Calculated properties

formula; space group; case; functional; ΔE vs. the undeformed cell [meV per atom]; σ (uniaxial, tension positive) [GPa]
ordered In0.4Ga0.6P0.8Sb0.2; No. 160; uniaxial strain ε = -4.5% along [11-20]; PET-MAD-S 1.6 (machine-learned potential); 15.01; -4.461